Simulation summary

## SmZn2Ge2 in I4/mmm
DFT-r2SCAN results
remark: 4f moments left out
magnetization M: 0.00 μB per atom